Within BEEF-vdW on rescaled rev-vdW-DF2 geometries, P out-diffusion at the Ru(10-11) surface (1.5 P atoms/nm², from its most stable site 2.15 to 4.3 Å deep to that on the surface) (remark: not checked against measurements; metastable, as a structure with a displaced host atom lies over 1 eV lower; the saddle leads to a state with a displaced host atom; not the effective barrier, as the route passes a lower minimum that would trap the atom) is found to have an ETS − EIS without zero-point energy of 0.10 eV.